With DFT-LDA, we obtain for a neutral O vacancy (site 7 of 9) in K3TaNb2O9 (Pm) (30-atom cell) (remark: doubtful) a net spin moment of the cell of 0.397 μB and a largest spin moment on one atom of 0.080 μB.

Calculations on a neutral Ba vacancy in NaBaBO3 (C2/m) (48-atom cell) with GGA-PBEsol yield a net spin moment of the cell of 2 μB and a largest spin moment on one atom of 0.125 μB.

Calculations on a lead dopant on an aluminum site (PbAl) in monoclinic calcium aluminum phosphide (Ca3Al2P4) (C2/c) (sublattice concentration 1/8) with r2SCAN+rVV10 yield a net spin moment of the cell of 1 μB and a largest spin moment on one atom of 0.123 μB.

Calculations on V substituting for Cd (site 3 of 3) in MgCd7Te8 (I-42m) (1 in 14) with GGA-PBEsol yield a net spin moment of the cell of 2.926 μB and a largest spin moment on one atom of 2.486 μB.

Calculations on a hafnium dopant on a calcium site (HfCa) in fluorite CaF2 (sublattice concentration 1/8) with LDA+U yield a net spin moment of the cell of 1.926 μB and a largest spin moment on one atom of 1.126 μB.

Calculations on a neutral missing iridium atom (VIr) in hexagonal WMoIr3Co3 intermetallic (P-6m2) (simulation box of 24 atoms) with r²SCAN (remark: doubtful) yield a net spin moment of the cell of 10.17 μB.

Calculations on an iron dopant on a silicon site (FeSi) (site 2 of 2) in orthorhombic SiO2 (Ibam) (sublattice concentration 1/12) with GGA-PBEsol yield a net spin moment of the cell of 4 μB and a largest spin moment on one atom of 2.911 μB.

Calculations on a neutral missing nickel atom (VNi) (site 3 of 3) in monoclinic CoPt3Ni2 intermetallic (C2/m) (simulation box of 36 atoms) with BEEF-vdW (remark: doubtful) yield a net spin moment of the cell of 25.88 μB.

Calculations on Cl substituting for Br (5-fold site) in K2NiBr5 (P4/mmm) (1 in 20) with HISS (remark: doubtful: the cells may differ in a second way, such as a distortion that only some of them made, so their differences needn't come from the stated change) yield a net spin moment of the cell of 4 μB and a largest spin moment on one atom of 1.582 μB.

With TM, we obtain for a neutral missing nitrogen atom (VN) in tetragonal Al3BN2P2 (P-4m2) (simulation box of 64 atoms) a net spin moment of the cell of 0.998 μB.

With TASK, we obtain for neutral cadmium on the tellurium site (CdTe) (next to 1 Cd and 3 Mg) in monoclinic Cd3Mg2Se3Te2 (Cm) (simulation box of 30 atoms) (remark: doubtful) a net spin moment of the cell of 0.000 μB and a largest spin moment on one atom of 0.000 μB.

With GGA-PBEsol, we obtain for a neutral Sr vacancy in BaSrTe2 (R3m) (28-atom cell) (remark: doubtful) a net spin moment of the cell of 0.216 μB and a largest spin moment on one atom of 0.030 μB.

Calculations on Mn substituting for Ge (site 1 of 2) in Ge (P43212) (1 in 48) with DFT-LDA yield a net spin moment of the cell of 3 μB and a largest spin moment on one atom of 3.273 μB.

With TASK, we obtain for a neutral missing arsenic atom (VAs) (next to 3 Al and 1 Ga) in trigonal Al3GaPAs3 (P3m1) (simulation box of 32 atoms) (remark: doubtful) a net spin moment of the cell of 1.007 μB.

With GGA-PBEsol, we obtain for Ga substituting for Si in SiWO5 (C2/c) (1 in 4) a net spin moment of the cell of 0.976 μB and a largest spin moment on one atom of 0.082 μB.

With r²SCAN, we obtain for a neutral missing chlorine atom (VCl) (site 3 of 3) in a sheet of Nb3TeCl7 (simulation box of 33 atoms) a net spin moment of the cell of 1 μB and a largest spin moment on one atom of 0.206 μB.

Calculations on a zirconium dopant on an iron site (ZrFe) in rhombohedral FeBiO3 (R3c) (sublattice concentration 1/8) with GGA-PBEsol (remark: doubtful: the moment doesn't fit the electron count, so bands are partly filled on this k-mesh) yield a net spin moment of the cell of 4.54 μB and a largest spin moment on one atom of 3.576 μB.

Calculations on neutral bismuth on the sulfur site (BiS) (3-fold site) in monoclinic BiMnS2Br (C2/m) (simulation box of 30 atoms) with DFT-LDA (remark: not the ground state) yield a net spin moment of the cell of 29 μB and a largest spin moment on one atom of 4.255 μB.

Calculations on a niobium dopant on a tungsten site (NbW) in trigonal MoWSe2Te2 (P-3m1) (sublattice concentration 1/6) with RS-DDH (remark: doubtful) yield a net spin moment of the cell of 0.500 μB and a largest spin moment on one atom of 0.109 μB.

Calculations on a neutral missing gallium atom (VGa) (site 3 of 5) in monoclinic indium gallium aluminum antimonide (InGa5AlSb7) (Cm) (simulation box of 42 atoms) with r²SCAN (remark: doubtful) yield a net spin moment of the cell of 0.999 μB.

With BLYP, we obtain for a magnesium dopant on an indium site (MgIn) (site 2 of 5) in monoclinic GaIn5P3As3 (Pm) (sublattice concentration 1/10) (remark: doubtful) a net spin moment of the cell of 0.300 μB and a largest spin moment on one atom of 0.031 μB.

With GGA-PBEsol, we obtain for Se substituting for N in CuCNS (P63mc) (1 in 8) a net spin moment of the cell of 1 μB and a largest spin moment on one atom of 0.248 μB.

With GGA-PBEsol, we obtain for Cu substituting for Cd (site 1 of 3) in Mg2Cd3ZnS6 (P3m1) (1 in 12) (remark: doubtful: the moment doesn't fit the electron count, so bands are partly filled on this k-mesh) a net spin moment of the cell of 0.555 μB and a largest spin moment on one atom of 0.213 μB.

Calculations on Fe substituting for Ag in AgInTe2 (I-42d) (1 in 8) with r²SCAN yield a net spin moment of the cell of 3.074 μB and a largest spin moment on one atom of 2.977 μB.

Calculations on Cd2Al7GeAs8S2 (Cm) (far pair) with r²SCAN (remark: doubtful) yield a net spin moment of the cell of 0.222 μB and a largest spin moment on one atom of 0.085 μB.

Calculations on Sb substituting for S in HgIn4P4S (R3m) (1 in 4) with GGA-PBEsol (remark: doubtful: the moment doesn't fit the electron count, so bands are partly filled on this k-mesh) yield a net spin moment of the cell of 0.556 μB and a largest spin moment on one atom of 0.129 μB.

With GGA-PBEsol, we obtain for a selenium dopant on an iodine site (SeI) in monoclinic SrH4O2I2 (C2/m) (sublattice concentration 1/6) a net spin moment of the cell of 1 μB and a largest spin moment on one atom of 0.549 μB.

With r2SCAN+rVV10, we obtain for a lead dopant on an antimony site (PbSb) (7-fold site) in monoclinic barium antimonide (Ba5Sb4) (P2_1/c) (sublattice concentration 1/16) a net spin moment of the cell of 1 μB.

With DFT-LDA, we obtain for an arsenic dopant on a selenium site (AsSe) (site 2 of 2) in trigonal W3Se2Te4 (P3m1) (sublattice concentration 1/8) (remark: doubtful: the moment doesn't fit the electron count, so bands are partly filled on this k-mesh) a net spin moment of the cell of 0.500 μB and a largest spin moment on one atom of 0.101 μB.

Calculations on a titanium dopant on a bismuth site (TiBi) in monoclinic lithium yttrium bismuth telluride (Li2YBiTe4) (P2/m) (sublattice concentration 1/4) with mTASK yield a net spin moment of the cell of 1 μB and a largest spin moment on one atom of 1.100 μB.

With TASK, we obtain for a neutral missing francium atom (VFr) in rhombohedral francium lead fluoride (FrPbF3) (R3c) (simulation box of 30 atoms) (remark: doubtful: the moment doesn't fit the electron count, so bands are partly filled on this k-mesh) a net spin moment of the cell of 0.559 μB and a largest spin moment on one atom of 0.090 μB.

With r²SCAN, we obtain for a neutral missing oxygen atom (VO) (site 2 of 3) in orthorhombic hafnium titanium oxide (HfTi3O8) (Immm) (simulation box of 36 atoms) a net spin moment of the cell of 2 μB and a largest spin moment on one atom of 0.234 μB.